When the (010) surface of Hf2Ni2GaBi [I-42d] (8.5 Å film) is calculated with PET-OMat-S (machine-learned potential), the surface energy per unit area is 1.6 J m-2.